According to r2SCAN meta-GGA, RhPt2 in No. 164 has a real part of the relative permittivity at 633 nm of -26 and an Im(ε) at 633 nm of 23.